DFT results

Cu3TaSe4 (copper tantalum selenide) (P-43m, #215) by HSE06, on the structure from B3LYP, of the electrons alone, at long wavelengths => refractive index n (HSE06) 2.305, birefringence Δn calculated with HSE06 0.000
Mn2PtO6 (Pbcn, #60) by HSE06, on the structure from r²SCAN+U, of the electrons alone, at long wavelengths => refractive index n (HSE06) 2.940, birefringence Δn calculated with HSE06 0.176
TiVO3 (R3c, #161) by HSE06, on the structure from r²SCAN+U, of the electrons alone, at long wavelengths => refractive index n (HSE06) 3.076, birefringence Δn calculated with HSE06 0.063